Computed values

With DFT (r2SCAN), we obtain for dilute C-site B in Nb₃GaC (Cmcm) (remark: with a chemical potential of -1.79 eV for the replaced atom) an impurity solution energy relative to its pure element of -1.33 eV.
With r2SCAN with HSE06 band edges, we obtain for Ag vacancy in AgAlO2 (P63/mmc) a (-/0) charge transition level above the VBM of 0.14 eV and a (-/0) charge transition level below the CBM of 2.70 eV.
With hybrid DFT (HSE06), we obtain for O-site N in KNa₂O(OH) (I4mm) (crystallographic site 2a located at 0, 0, 0.36) a (-/0) charge transition level above the VBM of 1.77 eV and a (-/0) charge transition level below the CBM of 2.07 eV.
With DD-RSH-CAM, we obtain for S-site N in Cu₂AlBS₄ (I-4) a (-/0) charge transition level above the VBM of 1.25 eV and a (-/0) charge transition level below the CBM of 2.33 eV.
Calculations on a vacant In site in In₂TeSe₂ (I4₁md) (under the most favorable growth conditions for the defect) with r2SCAN+rVV10 with HSE06 band edges yield a defect formation energy at mid-gap of 1.77 eV.
Calculations on a (010)-oriented surface of CuSiF₆·4H₂O (P2₁/c) (top layer H, then H and O, from the bulk band edges) with r2SCAN+rVV10 yield an EA of 4.17 eV.
Calculations on Zn hopping between interstitial positions in La₂O₃ (lanthanum sesquioxide) (hexagonal, q = 0) with RPA+ on r2SCAN's orbitals (remark: this method missed its lab check) yield a migration energy barrier E_m within the (0 0 1) plane of 0.97 eV.
With CCSD(T) embedded in RPA+, we obtain for Li hopping between interstitial positions in HfO₂ (hafnium(IV) oxide) (monoclinic, q = +1) (remark: this method missed its lab check) a migration energy barrier E_m within the (1 0 0) plane of 1.30 eV.
With r2SCAN with HSE06 band edges, we obtain for Ge-site Sb in wurtzite-stannite CZGeS (Pmn2₁) a (0/+) charge transition level above the VBM of 0.71 eV, a (0/+) charge transition level below the CBM of 1.07 eV, a (-/0) charge transition level above the VBM of 1.14 eV and a (-/0) charge transition level below the CBM of 0.63 eV.
With r2SCAN+rVV10 with HSE06 band edges, we obtain for a S antisite on the Hg site in β-mercury(II) sulfide (F-43m) (remark: further charges may be stable) a (+/2+) charge transition level above the VBM of 0.14 eV, a (+/2+) charge transition level below the CBM of 0.26 eV, a (0/+) charge transition level above the VBM of 0.29 eV and a (0/+) charge transition level below the CBM of 0.10 eV.
With r2SCAN with HSE06 band edges, we obtain for a native F interstitial in AgSO₃F (silver fluorosulfonate) (P2₁) (under the most favorable growth conditions for the defect) (remark: further charges may be stable) a defect formation energy at mid-gap of 0.42 eV.
With DFT (r2SCAN), we obtain for a (101)-oriented surface of Sr₃Ir₂C (C2/c) (top layer Sr, then Ir) a scalar surface stress ½ Tr f (positive if tensile) of 1.5 N/m.